First-principles data

Formula; Symmetry; Method; dNN(Si–S) [Å]
silicon disulfide; I2_12_12_1; DFT (r2SCAN); 2.14